Calculated properties

r²SCAN run on Os2CaO6 [Pmc21, #26] finished: formation energy = -1.63 eV/atom
r²SCAN run on Ga7C [Fmm2, #42] finished: formation energy = 0.04 eV/atom
r²SCAN run on GaMn2Si [P312, #149] finished: formation energy = -0.23 eV/atom
r²SCAN+rVV10 run on AlNiSb [Pmma, #51], spin polarization neglected finished: formation energy = -0.37 eV/atom
r²SCAN run on TiSrN2 [P21/c, #14] finished: formation energy = -1.44 eV/atom
r²SCAN run on Sn8Ca [P-3m1, #164] finished: formation energy = -0.14 eV/atom
r²SCAN run on Li6MnN4 [P-43m] finished: formation energy = -0.61 eV/atom
r²SCAN run on SrInO4N [P21/c, #14] finished: formation energy = -1.66 eV/atom
r²SCAN+U run on ZrNiO3 [Pnma, #62] finished: formation energy = -2.72 eV/atom
r²SCAN run on Sr2B [I4/mmm, #139] finished: formation energy = -0.19 eV/atom
r²SCAN run on GaSiO2 [P1] finished: formation energy = -2.21 eV/atom
r²SCAN run on BiInO4 [P2/c] finished: formation energy = -1.30 eV/atom
r²SCAN+U run on RuNb2O6 [Pbcn] finished: formation energy = -2.48 eV/atom
r²SCAN+rVV10 run on SnZn4P4 [P42/nmc, #137], spin polarization neglected finished: formation energy = -0.25 eV/atom
r²SCAN run on Fe3Ag4LiF14 [R-3m, #166] finished: formation energy = -2.14 eV/atom
PBEsol run on Fe4WNb [P63mc, #186] finished: formation energy = -0.12 eV/atom